Simulation summary

Formula & Symmetry & System & Theory & Remark & Result & lab value \\
\hline
TiS3 & P21/m & on the lattice of HfS3 & LDA & - & theoretical band gap 0.4 eV & unstrained TiS3 (P21/m): band gap = 1.3 eV \\
K3ClBr2 & P3m1 & P3m1 order with 31% unlike pairs & rSCAN & doubtful: it includes the strain energy of another functional's geometry & energy relative to the P-6m2 order with 38% unlike pairs 0.703 meV/atom & - \\
ordered Cd₀.₅Mg₀.₅S₀.₅Te₀.₅ & #160 & biaxially strained by +1% in the (101̄0) plane & HSE06@PBE & - & theoretical band gap 1.3 eV & - \\
ordered Sn₁.₅Ge₀.₅C & #156 & biaxially strained by -1.2% in the (0001) plane & PBE & - & density of states within about 0.4 eV of the Fermi level 0.217 states/eV per atom & - \\
Nb₇V & #10 & - & PBEsol & - & density of states within about 0.2 eV of the Fermi level 1.488 states/eV per atom & - \\
ordered Cd₀.₂Hg₀.₄Zn₀.₄S & #44 & - & MACE-MPA-0 (machine-learned potential) & - & volume 24 Å³ per atom & - \\
MoN & #194 & - & r2SCAN & - & density 9.141 g/cm³; mean distance to the nearest neighbour 2.156 Å; lattice constant a 2.846 Å; lattice constant c 11.39 Å; shortest distance from Mo to another atom 2.137 Å & MoN (hexagonal): density = 9.18 g/cm³ (theoretical (full) density) \\
BAs & #194 & biaxially strained by -1.5% in the (0001) plane & rev-vdW-DF2 & - & lowest optical phonon at the zone centre (negative if imaginary) 24.92 cm⁻¹ & - \\
Ni₂AgSn₂ & #156 & - & RPBE & - & density of states within about 0.2 eV of the Fermi level 0.391 states/eV per atom & - \\
Ta₂O₅ & #12 & uniaxial ε_[010] = +1.6%, ε⊥ = 0 & HSE06@PBE & - & theoretical band gap 4.9 eV & unstrained Ta2O5 (phase not stated): band gap = 4.0 eV (approximate) \\
HfZrCN & P3m1 & - & PET-OMAD-S (machine-learned potential) & - & bulk modulus 212 GPa & - \\
PbZnTe₂ & #166 & - & PBE & - & energy of formation -0.3 eV per atom & - \\
PbHgS₂ & #166 & under 4 GPa pressure & LDA & - & change in volume -4.651 % & - \\
NbTiN₂ & #123 & (100)-plane biaxial strain: +2%, cell clamped out of plane & rev-vdW-DF2 & - & density of states within about 0.2 eV of the Fermi level 0.489 states/eV per atom; mean Fermi velocity 7.417 10⁵ m/s; energy relative to the unstrained cell 17.06 meV/atom; mean in-plane stress, positive in tension 12.93 GPa & - \\
MgMnO₂ & #123 & - & PET-OMat-S (machine-learned potential) & not the ground state & volume 11 Å³ per atom & - \\
FeCoNi₂ & #25 & ε_[001] = +1%, uniaxial & optB86b-vdW & - & theoretical band gap 0.0 eV & - \\